Calculated properties

Compound & Symmetry & Case & Functional & Remark & Result \\
\hline
GeBiSbS$_4$ & R3m & on the lattice of GeBiSbSe4 & rev-vdW-DF2 & doubtful & N(E) within ~0.2 eV of E$_F$ 0.107 states/eV per atom \\
CaHg$_2$Sb$_2$ & I4/mmm & at 8 GPa & DFT-PBEsol & doubtful & atomic volume 24.1 A^3/atom \\
ordered Sc$_{0.5}$In$_{0.5}$N & R$\bar{3}$m & - & DFT-PBEsol & - & atomic volume 11.8 A^3/atom \\
TiW & Cmmm & - & DFT-r2SCAN & - & ΔE$_f$ 0.00 eV per atom \\
ordered Cd$_{0.5}$Zn$_{0.5}$Te$_{0.25}$Se$_{0.75}$ & Fmm2 & - & PET-OMat-S (machine-learned potential) & without LO-TO splitting & highest Γ-point phonon frequency 187 cm⁻¹ \\
ordered MoSSe$_{0.5}$Te$_{0.5}$ & P3m1 & -0.5% biaxial strain in the (0001) plane & PBE+rVV10L & - & electron effective mass m* 0.65 m0 \\
RuCo$_3$NiSi$_{10}$ & Imm2 & +3% biaxial strain in the (001) plane & DFT-r2SCAN & - & unit-cell parameter a 3.890 Å; unit cell dimension b 5.608 Å; c-axis length 18.38 Å; density 5.115 g/cm³; average nearest-neighbour interatomic distance 2.319 Å; shortest Co nearest-neighbour distance 2.299 Å \\
RuTe$_2$ & Pa$\bar{3}$ & +1% biaxial strain in the (001) plane & PET-OMat-S (machine-learned potential) & - & E$_{strain}$ 3.620 meV atom⁻¹; average in-plane stress (tensile positive) 2.528 GPa \\
β-quartz-type BeF$_2$ & - & - & DFT-r2SCAN & - & theoretical E$_g$^dir 8.952 eV \\
YSc$_2$BN$_4$ & I4/mmm & - & PET-OMAD-S (machine-learned potential) & - & B$_0$ 159 GPa \\
MgFe$_2$B$_2$ & I4/mmm & on the lattice of LuFe2B2 & r2SCAN+rVV10 & - & magnetization M 0.67 μ_B/atom \\
Pb$_3$Ti$_2$ZrO$_9$ & P4/mmm & - & DFT-PBEsol & - & atomic volume 12.8 A^3/atom \\
ZrIrSi & Pnma & on the lattice of TaIrSi & DFT-r2SCAN & - & N(E) within ~0.4 eV of E$_F$ 0.479 states/eV per atom \\
CuIn$_4$AuSn$_4$ & C2 & +0.75% biaxial strain in the (001) plane & SCAN & doubtful: the k-mesh, or the interpolation on it, may be too coarse & N(E) within ~0.2 eV of E$_F$ 0.355 states/eV per atom \\
η2-AlCu & - & +4.5% uniaxial strain along [001], other dimensions held & MACE-MPA-0 (machine-learned potential) & - & E$_{strain}$ 13.98 meV atom⁻¹; stress along the uniaxial loading direction (positive for tension) 6.604 GPa \\
Rb$_2$KAsF$_6$ & Fm$\bar{3}$m & +0.75% shear strain between [001] and [110] & DFT-r2SCAN & doubtful & electron effective mass m* 1.34 m0 \\